Crystal	Symmetry	Functional	Result
tetragonal TaMo<sub>2</sub>	P4/mmm	HSE06	density of states within about 0.2 eV of the Fermi level 0.377 states/eV per atom
cubic Pd<sub>7</sub>Te	Fm-3m	GGA-PBEsol	density of states within about 0.2 eV of the Fermi level 1.316 states/eV per atom; shear modulus (Hill average) 37.22 GPa; Young's modulus (Hill average) 104.6 GPa; elastic constant C11 208.8 GPa; elastic constant C12 172.3 GPa; elastic constant C44 59.77 GPa